DFT results

HSE06 predicts that amorphous Ga–Zn mixed oxide, Ga:Zn = 1:5 in at.% (remark: a learned potential made the glass) has a share of the highest filled state on Ga of 0 %, a share of the highest filled state on Zn of 19 % and a share of the highest filled state on O of 80 %.